## the reaction Ir(hfac)(CO)2(g) + 5/2 H2(g) + 5 O2(g) → Ir(s) + 7 CO2(g) + 6 HF(g), hfac: hexafluoroacetylacetonate
CCSD(T) with measured sublimation enthalpies results
reaction enthalpy at 298 K: -25.70 eV